{"formula": "w-aluminum nitride", "case": "defect pair of silicon on the aluminum site and lithium on the aluminum site, charge 0, spin 1/2, about C1 symmetry, nucleus: N with 4 Al at 1.89 to 1.91 Å, 2.89 Å from the atom with the most spin", "xc": "r²SCAN on HSE06 geometries", "remark": "in a test radical the isotropic part was over 25% off the all-electron value", "isotropic ¹⁴N hyperfine coupling a [MHz]": 4.21, "axial ¹⁴N hyperfine coupling b (A∥ = a + 2b) [MHz]": 2.62}
{"formula": "hexagonal gallium nitride", "case": "defect pair of the hydrogen interstitial and manganese on the gallium site, charge 0, spin 5/2, about C3v symmetry, nucleus: N with 1 H at 1.01 Å and 3 Ga at 1.95 Å, 2.92 Å from the atom with the most spin", "xc": "PBEsol on HSE06 geometries", "isotropic ¹⁴N hyperfine coupling a [MHz]": 2.95, "axial ¹⁴N hyperfine coupling b (A∥ = a + 2b) [MHz]": 0.79, "quadrupole coupling eQVzz/h of ¹⁴N [MHz]": 1.36, "net spin on the atom (in its Voronoi cell) [electrons]": 0.052}